Computed values

* Nb3C3Sb (P4/mmm): r2SCAN meta-GGA E_f -0.38 eV/atom
* AgSbTeSe (No. 160): r²SCAN+rVV10 calculated VBM–CBM gap 0.00 eV
* CuGaO (P-3): r2SCAN meta-GGA crystal density 7.28 g/cc, energy of cohesion 4.27 eV/atom, D(EF) 0.184 per eV per atom
* Ga2CuSi2 (No. 194): r2SCAN meta-GGA calculated VBM–CBM gap 0.00 eV
* Nb4Ge3 (No. 15): r2SCAN meta-GGA E_f -0.49 eV/atom
* Fe6GeO8 (R-3): r²SCAN+U bulk modulus 154 GPa
* TeS4O14 (No. 14): G0W0 from r²SCAN (with r²SCAN's spin-orbit coupling added) calculated minimum direct band gap (G0W0+SOC) 6.49 eV, lowest direct bandgap relative to the fundamental bandgap (one-shot GW with spin-orbit interaction) 0.03 eV
* ZrCr2GeTe6 (No. 43), transition: Curie: HSE06 fit to orders mean-field TC from exchange constants fitted to HSE06 energies of magnetic configurations 241 K, paramagnetic Curie temperature θp by energy-mapping analysis with HSE06 241 K, spin-wave bandwidth (HSE06, total-energy mapping) 68 meV, spin-wave stiffness constant from a fit to HSE06 energies of magnetic configurations 135 meV Å²
* NiIn2GeO6 (R3): r²SCAN+U calculated VBM–CBM gap 2.28 eV
* CuCl2 (I41/a): r2SCAN meta-GGA E_f -0.73 eV/atom [observed: CuCl2 (C2/m): formation enthalpy -220.1 kJ/mol (298 K)]
* NiSO4 (No. 63): r²SCAN+U net spin moment 0.00 μB per atom
* CaGe2As2 (R-3m): r²SCAN with spin-orbit coupling E_inv (r2SCAN, negative for inverted bands) -0.02 eV